Calculated properties

- bare anatase TiO2(101), reaction Ti* + ZrCl4(g) → [1 Zr in Ti's place]* + TiCl4(g) at a top Ti atom (originally bonded to 5 O), simulation cell with a 1.55 nm² cross-section parallel to the surface: rev-vdW-DF2//r2SCAN+rVV10 (remark: not checked against measurements) reaction energy of the conversion 0.16 eV